Calculated properties

Crystal & System & Theory & Result \\
\hline
free-standing pristine monolayer 1H-MoS2 & in a periodic sheet of 81 atoms & HSE06-D3(BJ) on r2SCAN+rVV10 geometries & calculated gap between the filled and empty levels at Γ 2.17 eV \\
one H2S molecule on free-standing pristine hexagonal bilayer SiO2 & in its well within the opening & HSE06-D3(BJ) on r2SCAN+rVV10 geometries & calculated E_gap(Γ) for a sheet supercell of 84 atoms 6.17 eV \\
one H2O molecule on free-standing monolayer h-BN with a triangular nine-atom hole (six B and three N) whose 9 rim atoms each carry one H & in its physisorption well on the way in & HSE06-D3(BJ) on r2SCAN+rVV10 geometries & calculated E_gap(Γ) for a sheet supercell of 96 atoms 5.23 eV \\
one Ar atom on free-standing monolayer h-BN with a ten-atom hole (two fused rings) whose 8 rim atoms each carry one H & the relaxed defect's two sides differ, and one is called the upper, in its physisorption well on the upper side & r2SCAN+rVV10 & calculated E_gap(Γ) for a sheet supercell of 94 atoms 4.91 eV \\
one Ne atom on free-standing monolayer h-BN with a four-atom hole (one N and its three neighbours) whose 6 rim atoms each carry one H & TS geometry for crossing the membrane & HSE06-D3(BJ) on r2SCAN+rVV10 geometries & calculated E_gap(Γ) for a sheet supercell of 74 atoms 5.55 eV \\
one P atom on defective freestanding ML h-BN (single V_B) & TS geometry for crossing the membrane & HSE06-D3(BJ) on r2SCAN+rVV10 geometries & calculated E_gap(Γ) for a sheet supercell of 71 atoms 1.65 eV \\